r2SCAN run on Na4Au2BiAs in Amm2 finished: electron effective mass = 0.20 electron masses
r2SCAN+rVV10 run on hexagonal zinc indium sulfide in P6₃mc finished: electron effective mass = 0.18 electron masses
r2SCAN+rVV10 run on Ag₂SnSe₃ in Cmc2₁ finished: electron effective mass = 0.06 electron masses
r2SCAN run on Na₂Si₃P₃ in C2/m finished: electron effective mass = 0.98 electron masses
r2SCAN+rVV10 run on C3H5BrCuN3S in P21/c finished: electron effective mass = 2.90 electron masses
r2SCAN run on Rb₂Li₂PbO₄ in C2/m finished: electron effective mass = 0.50 electron masses
r2SCAN+rVV10 run on Na3AcBi2S6 in C2/m finished: electron effective mass = 0.86 electron masses
r2SCAN run on LaPtF7 in P21/c finished: electron effective mass = 16.00 electron masses
r2SCAN+rVV10 run on C₁₀H₁₄N₃NaO₅S in P-1 finished: electron effective mass = 9.60 electron masses
r2SCAN run on Cs₂Cu₃ZrF₁₂ in P2₁/m finished: electron effective mass = 8.00 electron masses
r2SCAN+rVV10 run on Cs₂PbSn₂Se₄ in C2/m finished: electron effective mass = 0.46 electron masses
r2SCAN run on NaSrCmWO₆ in F-43m finished: electron effective mass = 9.50 electron masses
r2SCAN+rVV10 run on Te2I in Pnma finished: electron effective mass = 0.27 electron masses
r2SCAN+U run on CrHfSnO₆ in P-31c finished: electron effective mass = 1.60 electron masses
r2SCAN+U run on Fe₂GeO₅ in Cmcm finished: electron effective mass = 9.40 electron masses
r2SCAN run on columbite-type zinc metavanadate finished: electron effective mass = 4.70 electron masses